Computed values

Within r2SCAN meta-GGA, Pb2Gd2O7 in Fd-3m is found to have an atomic volume of 14 A^3/atom. Zr3Ti3W4Te3Se13S4 in P3 was studied in r2SCAN meta-GGA, where its atomic volume equals 25 A^3/atom. ScNb3O6 in R-3 was studied in r2SCAN meta-GGA, where its atomic volume equals 14 A^3/atom. TaW2Ge in P4/nmm was studied in r2SCAN meta-GGA, where its atomic volume equals 16 A^3/atom.